Q: What does GGA-PBEsol give for the Ga3AlP3As (11-20) surface (R3m, No. 160) (7.8 Å slab)?
A: The average nearest-neighbor distance is 2.347 Å, the geometric slab thickness excluding atomic radii is 6.632 Å and the shortest nearest-neighbor distance is 2.319 Å.